Computed values

When an In atom (bonded to 6 O; 2.88 Å from the defect) at interstitial H (charge -1; as a hydroxyl; nearest metals Zn at 2.4 Å, In at 2.6 Å, In at 2.7 Å, Zn at 2.8 Å and In at 2.9 Å) in amorphous In-Zn-O with In:Zn = 2:1 is calculated with HSE06 on r²SCAN geometries (remark: such values missed their lab check, which had only other elements; a learned potential made the glass; it may ionize in a larger cell; metals trap two of the electrons, and in HSE06 such forms are almost never as stable as charge +1; includes a lasting rearrangement of the glass), the C_Q(¹¹⁵In) is 305 MHz.